crystal, space group, case, method, result
Mg3Hf2TaN6, C2/m, "(100) surface, 13.3 Å film", r²SCAN, mean NN distance 2.152 angstrom; vertical distance between the film's topmost and bottommost nuclei 11.14 angstrom; minimum nearest-neighbour distance 2.081 angstrom
Nb3Al2, P4/mbm, "(100) surface, 7.0 Å film", r²SCAN, mean NN distance 2.626 angstrom; vertical distance between the film's topmost and bottommost nuclei 5.696 angstrom; minimum nearest-neighbour distance 2.560 angstrom
(100) ZrCu2Si2 surface, "I4/mmm, tetragonal", 11.2 Å thick film, r²SCAN, mean NN distance 2.408 angstrom; vertical distance between the film's topmost and bottommost nuclei 9.689 angstrom; minimum nearest-neighbour distance 2.282 angstrom
CaBi2F8, I4/mmm, "(101) surface, 10.0 Å film", HSE06, mean NN distance 2.199 angstrom; vertical distance between the film's topmost and bottommost nuclei 8.583 angstrom; minimum nearest-neighbour distance 2.121 angstrom
(100) CaRuGa2 surface, "Pnma, orthorhombic", 7.3 Å thick film, r²SCAN, mean NN distance 2.560 angstrom; vertical distance between the film's topmost and bottommost nuclei 5.815 angstrom; minimum nearest-neighbour distance 2.415 angstrom
(100) K2NaScF6 surface, "I4/m, tetragonal", 8.9 Å thick film, HSE06, mean NN distance 2.117 angstrom; vertical distance between the film's topmost and bottommost nuclei 8.321 angstrom; minimum nearest-neighbour distance 1.927 angstrom
(010) LaYFe2CGe2 surface, "Cm, monoclinic", 10.0 Å thick film, PBEsol, mean NN distance 2.156 angstrom; vertical distance between the film's topmost and bottommost nuclei 8.174 angstrom; minimum nearest-neighbour distance 1.743 angstrom
Sr2IrO3, -, "slab model of the (100) surface, roughly 7 angstroms thick, using the ordered phase's crystallographic axes, outermost iridium atoms replaced by copper", PBEsol, mean NN distance 2.068 angstrom; distance between the outermost atomic planes 5.482 angstrom; dNN between a substituted site and the rest of the film 1.911 angstrom